Computed values

Formula	Symmetry	Case	Method	Remark	Result
cubic Cd3MgO4	#215	interstitial cadmium (Cd_i)	HSE06	further charges may be stable	(2+/+) level relative to the valence band maximum 1.71 eV; (2+/+) level's depth below the conduction band minimum 0.12 eV; (+/0) level relative to the valence band maximum 1.80 eV; (+/0) level's depth below the conduction band minimum 0.03 eV
orthorhombic KTaP4O13	#19	substitutional chlorine impurity at the oxygen site (Cl_O), under growth conditions most conducive to the defect, on the 4a site at (0.1, 0.4, 0.92)	r2SCAN with HSE06 band edges	further charges may be stable	defect formation energy at mid-gap -0.36 eV
rhombohedral Ta4Ag2O11	#167	substitutional carbon impurity at the oxygen site (C_O), 36f (0.03, 0.28, 0.53)	r2SCAN with HSE06 band edges	further charges may be stable	(4+/2-) level relative to the valence band maximum 2.33 eV; (4+/2-) level's depth below the conduction band minimum 1.80 eV
hexagonal CuLa3SiS7	#173	silicon-on-copper antisite defect (Si_Cu)	r2SCAN with HSE06 band edges	further charges may be stable	ZPL position for hole capture by a center of charge +1 1.60 eV; relaxation energy for hole capture in charge state +1 0.41 eV; mean phonon energy Eph for capture of a hole by the +1 charge state 37 meV; lower bound on the Huang–Rhys factor S for hole capture in charge state +1 11.2; classical hole capture barrier (q = +1) 0.86 eV; PL band maximum ħω_max for radiative capture of a VBM hole in charge state +1 1.19 eV
Ga2GeTe	I-42d	-	r2SCAN+rVV10 with HSE06 band edges	-	p-type doping limit above the VBM -0.16 eV; EC − EF at the n-type dopability limit 0.40 eV
monoclinic SiAs	-	substitutional germanium impurity at the arsenic site (Ge_As), 4i site at (0.33, 0, 0.33)	HSE06	-	(0/-) level relative to the valence band maximum 0.29 eV; (0/-) level's depth below the conduction band minimum 1.23 eV
CaAl2Si2-type Mg2BaAs2	#164	substitutional chromium impurity at the magnesium site (Cr_Mg), under the most favorable growth conditions for the defect	r2SCAN+rVV10 with HSE06 band edges	-	defect formation energy at mid-gap 0.81 eV
monoclinic AlTlGeS3	#11	substitutional magnesium impurity at the aluminum site (Mg_Al), under the most favorable growth conditions for the defect	r2SCAN with HSE06 band edges	-	E_f(q = 0, EF = E_VBM) 0.41 eV; E_f(q = -1, EF = E_VBM) 0.42 eV
cassiterite (SnO2)	-	substitutional boron impurity at the tin site (B_Sn)	r2SCAN with HSE06 band edges	-	(3+/2+) level relative to the valence band maximum 0.41 eV; (3+/2+) level's depth below the conduction band minimum 2.43 eV; (0/-) level relative to the valence band maximum 1.58 eV; (0/-) level's depth below the conduction band minimum 1.26 eV
monoclinic In2GeS4	#12	(201) slab, S-terminated, with S and In beneath	r2SCAN	-	S surface-atom displacement along the outward normal, referenced to the slab center -0.03 Å
orthorhombic In2NiCa	#63	(001) slab, In-terminated, with CaNi beneath	r2SCAN	-	half the trace of the surface stress tensor (tensile positive) 0.8 N/m
orthorhombic BiAg2SbSe4	#74	substitutional strontium impurity at the silver site (Sr_Ag), Wyckoff site 4a, x = 0, y = 0, z = 0	HSE06	further charges may be stable	(+/0) level relative to the valence band maximum 0.66 eV; (+/0) level's depth below the conduction band minimum 0.00 eV
tetragonal PdLa2BaO5	#127	(110) slab, terminated by half a plane of Ba2O2, with La beneath, from the bulk band edges	HSE06	-	electron affinity (EA) 0.00 eV
GaN	-	zinc–iron complex (Zn_Ga–Fe_Ga)	r2SCAN	-	(0/-) level relative to the valence band maximum 0.61 eV
Fe3SnGe	R-3m	(10-11) surface, ending in FeGe over Sn	r2SCAN	-	WF 4.62 eV
CdIn4As4Se	R3m	Sn on In's site, site 3a at 0 0 0.4, in the growth that favours it most	r2SCAN+rVV10 with HSE06 band edges	Its formation energy is below zero at every Fermi level, so either the crystal takes up this defect in bulk, or a competing phase that would limit it isn't listed	E_f(q = +1, EF = E_VBM) -0.68 eV; E_f(q = 0, EF = E_VBM) -0.25 eV
tetragonal K3O3N	#108	(110) slab, O-terminated, with K2O2N2 beneath, from the bulk band edges	HSE06	-	electron affinity (EA) 2.05 eV
rhombohedral Eu3As2S8	#167	(0001) slab, As-terminated, with 3 S beneath	r2SCAN+rVV10	-	half the trace of the surface stress tensor (tensile positive) 1.7 N/m
DyCu2Ge2	I4/mmm	(001) surface, ending in half a plane of Dy over Ge	r2SCAN	-	half the trace of the surface stress tensor (tensile positive) 0.5 N/m
Co2FeAl	Fm-3m	dilute Mn solute	r2SCAN	it replaces Fe; with a chemical potential of -0.5 eV for the replaced atom	enthalpy of solution from the pure element -0.48 eV
LaCuPdSi2	I4/mmm	random alloy	r2SCAN	-	average copper–silicon nearest-neighbour (NN) separation 2.45 Å; average palladium–silicon nearest-neighbour (NN) separation 2.48 Å
tetragonal Pd2NdO4	#88	-	r2SCAN	-	E_f -1.75 eV/atom
orthorhombic RuSb	#62	(101) slab, Sb-terminated, with Ru2Sb beneath	r2SCAN	-	Sb surface-atom displacement along the outward normal, referenced to the slab center -0.08 Å
monoclinic NiTa2P	#11	(001) slab, Ta-terminated, with P beneath	r2SCAN	-	surface energy per unit area 2.93 J m-2